DFT results

Q: What does r2SCANh give for Pb16ThTi7O32 [Cm, #8]?
A: The net magnetization is 0.00 μB per atom.